Simulation summary

Crystal & Symmetry & Functional & Heat of formation [eV/atom] \\
\hline
alpha-Li3Sb & - & SCAN & -0.69 \\
Ti2Ni2AlP & R3m, No. 160 & PBE & -0.69 \\